Simulation summary

Q: What does PBEsol give for Cd_Cu in Co₂CuAl₃ in P4/mmm (substituted fraction x = 1/4)?
A: The electronic DOS in a window of about ±0.4 eV centered on the Fermi energy is 0.450 states/eV per atom.

Q: What does LDA give for CaY₃Ni₈ in Cm?
A: The electronic DOS in a window of about ±0.4 eV centered on the Fermi energy is 0.801 states/eV per atom.

Q: What does HSE06 give for Sc8Ir2CuAu3In2 in Pm?
A: The electronic DOS in a window of about ±0.4 eV centered on the Fermi energy is 0.464 states/eV per atom and the mixing energy relative to Sc₄IrCu₂In and Sc₄IrAu₂In in the R-3m structure is 0.905 meV atom⁻¹.

Q: What does PBEsol give for Sc_Fe (next to 8 Fe) in D03 Fe₃Ga (substituted fraction x = 1/24)?
A: The electronic DOS in a window of about ±0.4 eV centered on the Fermi energy is 1.048 states/eV per atom, the near-EF spin polarization is -22.70 %, the net magnetic moment of the simulation cell (spin only) is 42.03 Bohr magnetons and the largest on-site spin moment is 2.413 Bohr magnetons.

Q: What does vdW-DF3-opt1 give for Co substituting for V in V in Im-3m (12.5% Co)?
A: The electronic DOS in a window of about ±0.4 eV centered on the Fermi energy is 1.341 states/eV per atom.

Task: estimate the r2SCAN result for neutral Ti_Zn in Ti₃ZnN in Pm-3m (simulation box of 35 atoms).
Answer: electronic DOS in a window of about ±0.4 eV centered on the Fermi energy 0.675 states/eV per atom

Task: estimate the PBEsol result for neutral Cr_Te (next to 3 Cr and 1 In) in InCr₃VTe₈ in R3m (simulation box of 26 atoms).
Answer: electronic DOS in a window of about ±0.4 eV centered on the Fermi energy 0.488 states/eV per atom, near-EF spin polarization 59.95 %, net magnetic moment of the simulation cell (spin only) 25.52 Bohr magnetons and largest on-site spin moment 3.995 Bohr magnetons

Q: What does OFR2 give for B2 SmRh?
A: The electronic DOS in a window of about ±0.4 eV centered on the Fermi energy is 2.504 states/eV per atom, the near-EF spin polarization is 79.13 % and the largest on-site spin moment is 5.106 Bohr magnetons.

Task: estimate the mBEEF result for PtNi₃Al₄ in I4/mmm.
Answer: electronic DOS in a window of about ±0.4 eV centered on the Fermi energy 0.406 states/eV per atom

Task: estimate the WC result for CuAl4 in I4/mmm.
Answer: electronic DOS in a window of about ±0.4 eV centered on the Fermi energy 0.341 states/eV per atom

Task: estimate the PBEsol result for UAu₂Al in Pnma (remark: not the ground state).
Answer: electronic DOS in a window of about ±0.4 eV centered on the Fermi energy 1.830 states/eV per atom, near-EF spin polarization 72.22 % and largest on-site spin moment 2.042 Bohr magnetons

Task: estimate the HSE06 result for Ti2V3Mo2 in C2/m.
Answer: electronic DOS in a window of about ±0.4 eV centered on the Fermi energy 0.956 states/eV per atom

Task: estimate the SCAN+rVV10 result for La₂Ir in P-3m1.
Answer: electronic DOS in a window of about ±0.4 eV centered on the Fermi energy 0.755 states/eV per atom

Q: What does HSE06 give for Cd substituting for Ir in IrO2 in Pa-3 (25% Cd)?
A: The electronic DOS in a window of about ±0.4 eV centered on the Fermi energy is 0.280 states/eV per atom.

Task: estimate the HSE06 result for Bi substituting for Sn in La5Sn3O in P63/mcm (1 in 12).
Answer: electronic DOS in a window of about ±0.4 eV centered on the Fermi energy 0.431 states/eV per atom

Q: What does r2SCAN+SOC give for C_N in Sc₄Ge₂N in I4/mmm (substituted fraction x = 1/5)?
A: The electronic DOS in a window of about ±0.4 eV centered on the Fermi energy is 0.607 states/eV per atom.

Task: estimate the MVS result for Nb₂SSe₃ in P-6m2.
Answer: electronic DOS in a window of about ±0.4 eV centered on the Fermi energy 0.697 states/eV per atom

Task: estimate the TPSS result for neutral Baᵢ in Ba₈Bi₅Se in I-4 (simulation box of 28 atoms).
Answer: electronic DOS in a window of about ±0.4 eV centered on the Fermi energy 0.062 states/eV per atom

Q: What does r2SCAN+SOC give for Ti₅TaAl₂C₄ in P-3m1?
A: The electronic DOS in a window of about ±0.4 eV centered on the Fermi energy is 0.327 states/eV per atom.

Q: What does HSEsol give for neutral Zn_Ca in CaZnSi in P6₃/mmc (simulation box of 24 atoms) (remark: doubtful: the average over energy may be far from the value at the Fermi level itself, and can even change the other way)?
A: The electronic DOS in a window of about ±0.4 eV centered on the Fermi energy is 0.135 states/eV per atom.

Task: estimate the r2SCAN+SOC result for neutral Al_Sb (8-fold site) in Nb₂AlSb₃ in P-4m2 (simulation box of 24 atoms).
Answer: electronic DOS in a window of about ±0.4 eV centered on the Fermi energy 0.329 states/eV per atom

Q: What does HSE06 give for Al₂Zr₂TeSe in P4mm?
A: The electronic DOS in a window of about ±0.4 eV centered on the Fermi energy is 0.518 states/eV per atom.

Task: estimate the OFR2 result for Ru₂Al₃ in I4/mmm.
Answer: electronic DOS in a window of about ±0.4 eV centered on the Fermi energy 0.339 states/eV per atom

Task: estimate the HSE06 result for Hf2RuSi2 in C2/m.
Answer: electronic DOS in a window of about ±0.4 eV centered on the Fermi energy 0.325 states/eV per atom

Task: estimate the HSE06 result for neutral Ti_Pt (site 3 of 3) in Ti₂RuPt₅ in Pbam (simulation box of 32 atoms).
Answer: electronic DOS in a window of about ±0.4 eV centered on the Fermi energy 0.360 states/eV per atom

Task: estimate the r2SCAN+rVV10 result for neutral V_Pt in Pt₂Pd₉Ag in P4/mmm (simulation box of 24 atoms).
Answer: electronic DOS in a window of about ±0.4 eV centered on the Fermi energy 1.404 states/eV per atom

Task: estimate the r2SCAN result for HfPd₅Cu₂ in C2/m.
Answer: electronic DOS in a window of about ±0.4 eV centered on the Fermi energy 0.256 states/eV per atom

Task: estimate the PBEsol result for Ca_Ba (next to 3 O) in Ba₆IrO₂ in C2/m (substituted fraction x = 1/18).
Answer: electronic DOS in a window of about ±0.4 eV centered on the Fermi energy 0.659 states/eV per atom

Task: estimate the HSE06 result for a neutral Sn-on-Si antisite (site 5 of 6) in SnSi3C2Ge2 in Pm (32-atom cell).
Answer: electronic DOS in a window of about ±0.4 eV centered on the Fermi energy 0.047 states/eV per atom

Task: estimate the PBEsol result for Al_Zn in Cr₄ZnC₂P in P-6m2 (substituted fraction x = 1/4).
Answer: electronic DOS in a window of about ±0.4 eV centered on the Fermi energy 0.897 states/eV per atom, near-EF spin polarization 0.78 %, net magnetic moment of the simulation cell (spin only) 0.233 Bohr magnetons and largest on-site spin moment 0.183 Bohr magnetons

Q: What does HSE06 give for LuPdAl in P31m?
A: The electronic DOS in a window of about ±0.4 eV centered on the Fermi energy is 0.512 states/eV per atom.

Q: What does r2SCAN give for neutral v_Rh in V₆RhCo in Pm-3 (simulation box of 32 atoms)?
A: The electronic DOS in a window of about ±0.4 eV centered on the Fermi energy is 1.043 states/eV per atom.